Calculated properties

When an Au interstitial in beta-Si3N4 (P6_3/m) (net spin 1 μB at charge -2 and 0 μB at charge -3) is calculated with DD-r2SCAN + one-dimensional multiphonon theory with HSE06 coupling (remark: one charge is never the lowest (negative U); the repulsion is overstated; depends on where the coupling is taken; such values missed their lab check badly, and real capture can be far faster), the direct multiphonon electron capture cross-section at 300 K, charge state -2 is 1.5e-19 cm².

We ran HSE06 + one-dimensional multiphonon theory on a H interstitial next to a missing N atom in wurtzite GaN (net spin 1 μB at charge +1 and 0 μB at charge 0) (remark: one charge is never the lowest (negative U); such values missed their lab check badly, and real capture can be far faster) and found that its direct non-radiative multiphonon capture cross-section for holes at 300 K, defect initially in charge state 0 is 1.9e-18 cm², its direct non-radiative multiphonon capture cross-section for holes at 150 K, defect initially in charge state 0 is 5.4e-19 cm², its direct non-radiative multiphonon capture cross-section for holes at 450 K, defect initially in charge state 0 is 6.2e-18 cm², its hole capture coefficient Cp at 300 K by direct multiphonon capture, initial charge state 0 is 1.9e-11 cm³/s and its apparent activation energy Eσ for hole capture at charge 0, from the cross-section near 300 K is 0.07 eV.

We ran HISS + one-dimensional multiphonon theory with HSE06 coupling on Ag replacing Hf in monoclinic HfO2 (P2_1/c) (net spin 1 μB at charge +2 and 0 μB at charge +1, in a metastable form at charge +1) (remark: the host also self-traps holes; such values missed their lab check badly, and real capture can be far faster) and found that its direct non-radiative multiphonon capture cross-section for holes at 300 K, defect initially in charge state +1 is 6.7e-19 cm².

We ran DD-r2SCAN + one-dimensional multiphonon theory with HSE06 coupling on a N interstitial in ZnGaInO4 (P2/m) (with its cations ordered, net spin 0 μB at charge +3 and 1 μB at charge +2) (remark: an unsure charge correction; the repulsion is overstated; such values missed their lab check badly, and real capture can be far faster) and found that its direct non-radiative multiphonon capture cross-section for holes at 300 K, defect initially in charge state +2 is 8.8e-22 cm².

We ran r2SCAN + one-dimensional multiphonon theory with HSE06 coupling on S on Si's site in 4H-SiC (P63mc) (on the quasi-cubic site of Si, net spin 1 μB at charge -1 and 0 μB at charge -2) (remark: one charge would lose its carrier to a band; such values missed their lab check badly, and real capture can be far faster) and found that its direct multiphonon electron capture cross-section at 300 K, charge state -1 is 8.9e-19 cm².

When a Re interstitial in diamond cubic Si (Fd-3m) (net spin 0 μB at charge +1 and 1 μB at charge 0) is calculated with r2SCAN + one-dimensional multiphonon theory with HSE06 coupling (remark: from an extrapolated curve; other routes probably dominate; such values missed their lab check badly, and real capture can be far faster), the direct multiphonon electron capture cross-section at 300 K, charge state +1 is 8.7e-20 cm².